Task: estimate the r²SCAN+rVV10 result for Mo3Te2S4 (Cmcm, no. 63).
Answer: total magnetic moment per atom 0.00 μB per atom

Task: estimate the r²SCAN+rVV10 result for elpasolite Cs2KAlF6.
Answer: total magnetic moment per atom 0.00 μB per atom

Task: estimate the HSE06+D3 result for HgHSO4 (P21/c).
Answer: total magnetic moment per atom 0.00 μB per atom

Q: What does r²SCAN give for K2NaCuF6 (Fm-3m, no. 225)?
A: The total magnetic moment per atom is 0.00 μB per atom.